Simulation summary

[PBEsol+DMFT] MnZrO3 [#148]: largest lasting moment of a d shell in the paramagnet = 4.839 μB, largest instantaneous moment of a d shell = 4.855 μB
[GAM] Ca2LaTaO6 [R-3] (remark: doubtful): mean electron mass = 3.04 m_e
[r2SCAN+rVV10] ZrSeTe [#12], -0.8% uniaxial strain along [100]: lowest optical phonon at the zone centre (negative if imaginary) = 65.04 cm⁻¹
[r2SCAN] Zn2PbO4 [#65]: energy of formation = -1.4 eV/atom
[HSE06] K2TlVSe4 [#121], +1% uniaxial strain along [001]: volume = 32 Å³/atom
[PBEsol] Cr3WSb8 [#89], -3.6% biaxial strain in the (110) plane: volume = 19 Å³/atom
[r2SCAN] La2LuNi2 [#65]: energy of formation = -0.2 eV/atom
[PBEsol] Sr2SiO4 (strontium orthosilicate) [#70]: shear modulus (Hill average) = 30.78 GPa, Young's modulus (Hill average) = 82.99 GPa, highest zone-centre vibration of the computed cell = 881.3 cm⁻¹, Poisson's ratio (Hill average) = 0.348, longitudinal speed of sound in a polycrystal = 5.570 km/s, transverse speed of sound in a polycrystal = 2.690 km/s